First-principles data

compound  space group  case  theory  result
Ni5 Zn7 Zr1  C2  neutral zinc monovacancy (V_Zn) (next to 4 Ni, 9 Zn and 1 Zr), calculated in a cell of 26 atoms  r2SCAN  N(E) within ~0.4 eV of EF 0.547 states/eV per atom
ordered ZrSe1.5Te0.5  C2/m  neutral tellurium monovacancy (V_Te), calculated in a cell of 36 atoms  rVV10  N(E) within ~0.4 eV of EF 0.380 states/eV per atom
Ag1 Cu1 Mg3 Y3 Zn1  P-6  -  LDA  N(E) within ~0.4 eV of EF 0.836 states/eV per atom
As1 Pb3 Zr5  P6_3/mcm  neutral lead on the zirconium site (Pb_Zr) (7-fold site), calculated in a cell of 36 atoms  r2SCAN  N(E) within ~0.4 eV of EF 0.503 states/eV per atom
Ca6Mg5Al  C2/m  Mn substituting for Mg (site 1 of 3), 1 in 10  PBEsol  N(E) within ~0.4 eV of EF 0.814 states/eV per atom; near-EF spin polarization -7.90 %; total magnetization of the cell 4.102 μ_B; largest local spin magnetic moment μ_spin 4.318 μ_B
Bi1 Pd5 Se2  -  antimony replacing bismuth (Sb_Bi) in a sheet, on 1 of 4 sublattice sites  PBEsol  N(E) within ~0.4 eV of EF 0.584 states/eV per atom
ordered Hf0.5Ti0.5TaSi  Pmc2_1  -  PBEsol  N(E) within ~0.4 eV of EF 0.563 states/eV per atom; Voigt–Reuss–Hill shear modulus 126.6 GPa; Hill Young's modulus EH 309.4 GPa; highest Γ-point phonon frequency of the simulation cell 423.1 cm^-1; mixing enthalpy with respect to P4/mbm TaTiSi and P4/mbm HfTaSi 2.659 meV atom⁻¹; Poisson's ratio (Hill) 0.222
Ag4 Mg8 Y1  C2/m  cadmium replacing magnesium (Cd_Mg) (12-fold site), on 1 of 16 sublattice sites  HSE06  N(E) within ~0.4 eV of EF 0.413 states/eV per atom
Ir1 Sn1 Zr1  P-62c  manganese replacing iridium (Mn_Ir) (10-fold site), on 1 of 12 sublattice sites  vdW-DF-cx  N(E) within ~0.4 eV of EF 0.440 states/eV per atom
Co1 Ge1 Pt1 Si1  Pmc2_1  iron replacing cobalt (Fe_Co), on 1 of 8 sublattice sites  PBEsol  N(E) within ~0.4 eV of EF 0.333 states/eV per atom
RuCo2Ni2Si10  I4/mmm  Sn substituting for Si (next to 2 Co, 2 Ni and 6 Si), 10% Sn  HSE06  N(E) within ~0.4 eV of EF 0.243 states/eV per atom
C1 N2 V1 W2  P3m1  neutral carbon monovacancy (v_C), calculated in a cell of 24 atoms  r2SCAN  N(E) within ~0.4 eV of EF 0.370 states/eV per atom